With r²SCAN, we obtain for antifluorite lithium telluride an elastic constant (C11) of 49.1 GPa, an elastic constant (C12) of 15.6 GPa and an elastic constant (C44) of 22.4 GPa.